Task: estimate the r2SCAN result for GaN (F-43m) (in tension along [100], other stresses relaxed).
Answer: separation of the gallium–nitrogen neighbours most extended by the load at 12.5% applied tensile strain 1.992 Å, separation of the gallium–nitrogen neighbours most extended by the load at 15% applied tensile strain 2.004 Å, separation of the gallium–nitrogen neighbours most extended by the load at 17.5% applied tensile strain 2.017 Å, separation of the gallium–nitrogen neighbours most extended by the load at 20% applied tensile strain 2.032 Å, separation of the gallium–nitrogen neighbours most extended by the load at 22.5% applied tensile strain 2.048 Å and separation of the gallium–nitrogen neighbours most extended by the load at 25% applied tensile strain 2.065 Å